With HSE06, we obtain for a Bi_Zn center in zincblende ZnTe (most stable configuration of each charge state) (remark: not checked against measurements) a transition level above valence band (0/-1) of 1.78 eV, a pressure coefficient of the transition level's height above the valence band (0/-1) of 14 meV/GPa and a pressure coefficient of the transition level's depth below the conduction band (0/-1) of 95 meV/GPa. Calculations on a W_Al center in InAl3P4 [P-43m] (atomically ordered alloy) with r2SCAN with HSE06 band edges (remark: spin-orbit coupling matters here, and is left out; less sure for a partly filled d or f shell; the host's gap may be too narrow) yield a transition level above valence band (+2/+1) of 0.33 eV, a transition level below conduction band (+2/+1) of 2.08 eV, a transition level above valence band (+1/0) of 1.57 eV, a transition level below conduction band (+1/0) of 0.83 eV, a transition level above valence band (0/-1) of 2.13 eV and a transition level below conduction band (0/-1) of 0.27 eV. Calculations on a B_Zr center in zircon (ZrSiO4) with HSE06 (remark: the host's gap may be too narrow; not checked against measurements) yield a transition level above valence band (+3/+2) of 0.60 eV, a transition level below conduction band (+3/+2) of 5.86 eV, a transition level above valence band (+2/+1) of 0.87 eV, a transition level below conduction band (+2/+1) of 5.59 eV, a transition level above valence band (+1/-1) of 1.32 eV and a transition level below conduction band (+1/-1) of 5.14 eV. Calculations on Mg_Zn–F_i in InGaZnO4 [P2/m] (ordered cation arrangement, net magnetization 1 μB (q = 0), 0 μB (q = -1)) with HISS (remark: the same atoms are lower as another defect; this method missed its lab check) yield a transition level above valence band (0/-1) of 1.45 eV and a transition level below conduction band (0/-1) of 2.60 eV. Calculations on S_C–N_i in 4H-SiC (C(h) site, total magnetization 0 μ_B (q = +1) and 1 μ_B (q = 0), metastable structure at q = 0) with DD-r2SCAN (remark: one charge is never the lowest (negative U)) yield a transition level above valence band (+1/0) of 3.04 eV and a transition level below conduction band (+1/0) of 0.47 eV. With DD-PBE0 on r2SCAN geometries, we obtain for an extra Sb atom in amorphous sp²-bonded BN (mean over cells' lowest sites) (remark: not checked against measurements; the glass is a bond-switching model) a transition level above valence band (+3/+2) of 0.72 eV. Calculations on a Mg_Ti center in anatase TiO2 [I41/amd] (total magnetic moment 1 μB for q = +1 and 0 μB for q = 0) with r²SCAN (remark: the same atoms are lower as another defect; the host itself traps this carrier about as well; this method missed its lab check) yield a transition level above valence band (+1/0) of 0.11 eV and a transition level below conduction band (+1/0) of 2.41 eV. Calculations on a Pt_Al center in wurtzite AlN (total magnetic moment 2 μB for q = +1 and 3 μB for q = 0) with HSE06 yield a transition level above valence band (+1/0) of 1.63 eV and a transition level below conduction band (+1/0) of 3.97 eV. With r2SCAN+rVV10 with HSE06 band edges, we obtain for a Br_Se center in antimonselite (Sb2Se3) (Wyckoff position 4c, coordinated by 3 Sb at an average distance of 2.76 Å) (remark: a lower state may be missing; this method missed its lab check) a transition level above valence band (+1/-1) of 1.19 eV and a transition level below conduction band (+1/-1) of 0.22 eV. Calculations on a Zr_Ga center in Ga3AlP4 [P-43m] (atomically ordered alloy) with r2SCAN with HSE06 band edges (remark: less sure for a partly filled d or f shell; this method missed its lab check) yield a transition level above valence band (+1/0) of 1.42 eV, a transition level below conduction band (+1/0) of 0.86 eV, a transition level above valence band (0/-1) of 2.14 eV and a transition level below conduction band (0/-1) of 0.14 eV. With DD-r2SCAN, we obtain for V_Te–H_i in zincblende CdTe (most stable configuration of each charge state) (remark: not checked against measurements) a transition level above valence band (+1/-1) of 1.49 eV, a pressure coefficient of the transition level's height above the valence band (+1/-1) of -124 meV/GPa and a pressure coefficient of the transition level's depth below the conduction band (+1/-1) of 207 meV/GPa. With HSE06, we obtain for an As_O center in bixbyite In2O3 (net spin moment: 0 μB for charge +5, 1 μB for charge +4, metastable defect configuration for charge +5) (remark: it has rearranged away from the named sites; one charge is never the lowest (negative U); an unsure charge correction) a transition level above valence band (+5/+4) of 1.62 eV and a transition level below conduction band (+5/+4) of 0.99 eV. With r2SCAN+rVV10 with HSE06 band edges, we obtain for W on Sb's site in stibnite Sb2S3 [Pnma] (on the 4c site with 5 S neighbours at a mean 2.70 Å) (remark: spin-orbit coupling matters here, and is left out; less sure for a partly filled d or f shell) a transition level above valence band (+3/+2) of 0.75 eV and a transition level below conduction band (+3/+2) of 1.08 eV. Calculations on Nb on Zr's site in ZrO2 [Pca21] with r2SCAN with HSE06 band edges (remark: less sure for a partly filled d or f shell; the carriers may be the host's own; a charge may not be stable; the host's gap may be too narrow; this method missed its lab check) yield a transition level above valence band (-1/-4) of 5.12 eV and a transition level below conduction band (-1/-4) of 0.38 eV. Calculations on Ba_Hf–V_O in monoclinic HfO2 [P21/c] (O site, CN = 3 (Hf), d_avg = 2.08 Å, M = 1 μB (q = +1), 0 μB (q = 0)) with HSE06 (remark: one charge is never the lowest (negative U)) yield a transition level above valence band (+1/0) of 0.70 eV and a transition level below conduction band (+1/0) of 5.02 eV. With HSE06 + a hydrogenic model with r2SCAN's band mass, we obtain for a Si_Ga center in luzonite Ga3AlAs4 [P-43m] (atomically ordered alloy) (remark: this method missed its lab check) a transition level above valence band (+1/0) of 1.67 eV and a transition level below conduction band (+1/0) of 0.00 eV. Calculations on C_N–H_i in beta-Si3N4 [P63/m] (N site, CN = 3 (Si), d_avg = 1.74 Å, M = 1 μB (q = -1), 0 μB (q = -2), metastable at q = -2) with HISS (remark: one charge is never the lowest (negative U); the pair isn't bound at some charges; this method missed its lab check) yield a transition level above valence band (-1/-2) of 6.08 eV and a transition level below conduction band (-1/-2) of 0.55 eV. With DD-r2SCAN, we obtain for a V_As center in B3 AlAs (total magnetic moment 0 μB for q = +3 and 1 μB for q = +2) (remark: one charge is never the lowest (negative U)) a transition level above valence band (+3/+2) of 0.48 eV and a transition level below conduction band (+3/+2) of 1.87 eV. Calculations on a Fe_Mg center in B1 MgO (total magnetic moment 5 μB for q = +1 and 4 μB for q = 0) with HISS (remark: this method missed its lab check) yield a transition level above valence band (+1/0) of 3.28 eV and a transition level below conduction band (+1/0) of 4.53 eV. Calculations on Zr_Si–Li_i in alpha-quartz SiO2 [P3221] (total magnetic moment 1 μB for q = 0 and 0 μB for q = -1) with r²SCAN (remark: this method missed its lab check) yield a transition level above valence band (0/-1) of 5.44 eV and a transition level below conduction band (0/-1) of 1.17 eV. With DD-r2SCAN, we obtain for N_O–Ti_Hf in HfZrO4 [Pc] (ordered alloy, ground-state structure in each charge state) (remark: its two charges lie on unlike sites or axes; not checked against measurements) a transition level above valence band (+1/-1) of 2.43 eV, a pressure coefficient of the transition level's height above the valence band (+1/-1) of 0 meV/GPa and a pressure coefficient of the transition level's depth below the conduction band (+1/-1) of 13 meV/GPa. With HISS, we obtain for H_i–N_i in alpha-GaN (total magnetic moment 1 μB for q = +1 and 0 μB for q = 0) (remark: this method missed its lab check) a transition level above valence band (+1/0) of 2.11 eV and a transition level below conduction band (+1/0) of 1.95 eV. Calculations on Ge on Si's site next to interstitial C in diamond cubic Si [Fd-3m] (net spin 1 μB at charge +1 and 0 μB at charge 0) with HISS (remark: this method missed its lab check) yield a transition level above valence band (+1/0) of 0.51 eV and a transition level below conduction band (+1/0) of 0.91 eV. Calculations on a W_C center in Si2CN4 [Aea2] with r2SCAN with HSE06 band edges (remark: spin-orbit coupling matters here, and is left out; less sure for a partly filled d or f shell; a charge may not be stable; an unsure finite-size correction; the carriers may be the host's own; the host's gap may be too narrow) yield a transition level above valence band (-3/-4) of 5.56 eV and a transition level below conduction band (-3/-4) of 0.21 eV. With HISS, we obtain for an In_i center in zincblende InP (total magnetic moment 0 μB for q = +3 and 1 μB for q = +2) (remark: this method missed its lab check) a transition level above valence band (+3/+2) of 0.83 eV and a transition level below conduction band (+3/+2) of 0.90 eV. Calculations on an I_Sb center in zincblende GaSb [F-43m] with HSE06 (remark: an unsure finite-size correction; spin-orbit coupling matters here, and is left out) yield a transition level above valence band (+2/0) of 0.79 eV and a transition level below conduction band (+2/0) of 0.09 eV. Calculations on F on O's site next to a vacancy of Ga in beta-Ga2O3 [C2/m] (on the Ga site with 4 O neighbours at a mean 1.84 Å and the O site with 3 Ga neighbours at a mean 1.91 Å, net spin 3 μB at charge +1 and 2 μB at charge 0, in a metastable form at charge 0) with HSE06 (remark: the spin is unsure) yield a transition level above valence band (+1/0) of 1.11 eV and a transition level below conduction band (+1/0) of 3.10 eV. With DD-r2SCAN, we obtain for Zr_La–O_i in A-type La2O3 (most stable configuration of each charge state) (remark: not checked against measurements) a transition level above valence band (+1/-1) of 2.31 eV, a pressure coefficient of the transition level's height above the valence band (+1/-1) of 14 meV/GPa and a pressure coefficient of the transition level's depth below the conduction band (+1/-1) of -11 meV/GPa. With HSE06, we obtain for interstitial Zn in Al2SbAs [P-4m2] (an ordered alloy) (remark: a lower state may be missing; spin-orbit coupling matters here, and is left out; this method missed its lab check) a transition level above valence band (+2/+1) of 0.39 eV, a transition level below conduction band (+2/+1) of 0.95 eV, a transition level above valence band (+1/0) of 0.88 eV and a transition level below conduction band (+1/0) of 0.46 eV. With HSE06, we obtain for a Br_O center in MgAl2O4 spinel (remark: a charge may not be stable; the carriers may be the host's own; the host's gap may be too narrow; this method missed its lab check) a transition level above valence band (+2/+1) of 0.10 eV and a transition level below conduction band (+2/+1) of 7.09 eV. Calculations on Re on Sr's site in cubic SrTiO3 [Pm-3m] with r2SCAN with HSE06 band edges (remark: spin-orbit coupling matters here, and is left out; less sure for a partly filled d or f shell; an unsure finite-size correction; the host's gap is unsure) yield a transition level above valence band (+5/+4) of 1.45 eV and a transition level below conduction band (+5/+4) of 1.88 eV. Calculations on a neighbouring Nb_Mo + O_Se defect pair in a free-standing 2H-MoSe2 monolayer with r2SCAN+rVV10 (remark: such values missed their lab check) yield a transition level above valence band (+1/0) of -0.30 eV, a transition level below conduction band (+1/0) of 1.87 eV, a transition level relative to the vacuum level (+1/0) of -5.88 eV, a transition level above valence band (0/-1) of 0.52 eV, a transition level below conduction band (0/-1) of 1.05 eV and a transition level relative to the vacuum level (0/-1) of -5.06 eV.